Computed values

Within GGA-PBE, β-silicon nitride (P63/m, No. 176) (-1% strain applied along the [1-100] axis) is found to have an average Poisson strain of 0.272 %. Within GGA-PBE, WNbS2Te2 (P-6m2, No. 187) (remark: doubtful: it includes the strain energy of another functional's geometry) is found to have a ΔE_f of -0.51 eV/atom. B20 cobalt monosilicide (under biaxial strain of +1% in the (001) plane) was studied in GGA-PBEsol, where its V/N equals 10.8 Å^3/atom. GeHf3O8 (Cmmm, No. 65) was studied in PW91 (remark: doubtful: it includes the strain energy of another functional's geometry), where its ΔE_f equals -2.99 eV/atom. Within optB86b-vdW, VPb2 (P6222, No. 180) is found to have a total magnetic moment per atom of 0.38 μB per atom. Within PBE0@PBE, Mg3ZnTe4 (P-43m, No. 215) is found to have a computed bandgap energy of 3.29 eV. Within DFT-LDA, WSb2 (Pnnm, No. 58) is found to have a density of states within about 0.2 eV of the Fermi energy of 0.778 states/eV per atom. Within r²SCAN, a two-dimensional crystal of WSSe (isotropic in-plane strain of +0.8%) is found to have an elastic strain energy of 1.976 meV per atom and an average in-plane stress (tensile positive) of 1.345 N/m. HfVSi2 (R-3m, No. 166) was studied in GGA-PBEsol, where its ΔE_f equals -0.41 eV/atom. C14 Laves phase TiCr2 was studied in rVV10, where its density of states within about 0.4 eV of the Fermi energy equals 0.780 states/eV per atom. Within PET-OMat-S (machine-learned potential), LiSb2 (Cmcm) (+1.5% biaxial strain in the (100) plane) is found to have a V/N of 25.2 Å^3/atom. Within GGA-PBEsol, WMoGe2Si2 (Cm) (+2.4% biaxial strain in the (010) plane, other dimensions held) is found to have a computed bandgap energy of 0.00 eV.